- a-SiO2 terminated by OH at an areal density of 4.1 nm⁻², band of the Si-O stretch of OH bonded to Si (the 2nd highest in wavenumber of 3 such; one mode per cell) at the reacting site after the step (O)2Hf(NEtMe)2* + H2O → (O)2Hf(NEtMe)(OH)* + HNEtMe (earlier: Hf(NEtMe)4 binds at O-H and loses NEtMe as HNEtMe, then the grafted group loses NEtMe as HNEtMe to another O-H), 1.5 nm² cell: r2SCAN+rVV10 (remark: not checked against measurements; one small patch, and a learned potential made the glass; the product may have lower forms) absolute IR intensity A per cell (E-field perpendicular to the surface) 55 km/mol